Calculated properties

MACE-MPA-0 (machine-learned potential) run on ZrS2, sheet, biaxial strain ε∥ = +1% finished: strain energy per atom = 2.070 meV atom⁻¹, mean in-plane stress (σxx + σyy)/2 (negative in compression) = 0.820 N/m
PET-OMat-S+D3(BJ) (machine-learned potential) run on In3GaSe3S [P3m1], -0.8% (0001) biaxial strain finished: strain energy per atom = 0.958 meV atom⁻¹, direction-averaged in-plane stress σip (positive for tension) = -0.727 GPa
MACE-MPA-0+D3(BJ) (machine-learned potential) run on Sc2GeSiO7 [Cm], -3% (001) biaxial strain finished: strain energy per atom = 12.72 meV atom⁻¹, direction-averaged in-plane stress σip (positive for tension) = -5.812 GPa
PBE+D3(BJ) run on In4Te2SeS [P3m1], +1% strain applied along the [11-20] axis finished: strain energy per atom = 0.362 meV atom⁻¹, uniaxial stress σ (positive in tension) = 0.460 GPa
MACE-MPA-0 (machine-learned potential) run on Sn3SiO8 [Cmmm], +1% (100) biaxial strain finished: strain energy per atom = 3.111 meV atom⁻¹, direction-averaged in-plane stress σip (positive for tension) = 4.337 GPa
DFT (LDA) run on TaTiN2 [P4/mmm], +2.4% biaxial strain in the (001) plane (remark: doubtful) finished: strain energy per atom = 27.80 meV atom⁻¹
DFT-PBE run on NbO2 [C2/m], -3% strain applied along the [001] axis finished: strain energy per atom = 6.647 meV atom⁻¹, uniaxial stress σ (positive in tension) = -5.023 GPa
PET-OMat-S (machine-learned potential) run on TiMoN2 [P3m1], -1.2% (0001) biaxial strain finished: strain energy per atom = 4.252 meV atom⁻¹, direction-averaged in-plane stress σip (positive for tension) = -5.996 GPa
MACE-MPA-0+D3(BJ) (machine-learned potential) run on Ga3AsSb2 [I-4m2], +1.2% strain applied along the [001] axis finished: strain energy per atom = 0.517 meV atom⁻¹, uniaxial stress σ (positive in tension) = 0.527 GPa
DFT-PBEsol run on CaPbF4 [R-3m], +1% (0001) biaxial strain finished: strain energy per atom = 0.611 meV atom⁻¹, direction-averaged in-plane stress σip (positive for tension) = 1.038 GPa
DFT-PBEsol run on Ga5Al5C6As2 [P3m1], +1% (0001) biaxial strain, out-of-plane dimension fixed (remark: doubtful) finished: strain energy per atom = 2.383 meV atom⁻¹
DFT-r2SCAN run on GeSi3 [P3m1], +1.6% strain applied along the [0001] axis finished: strain energy per atom = 3.339 meV atom⁻¹, uniaxial stress σ (positive in tension) = 3.227 GPa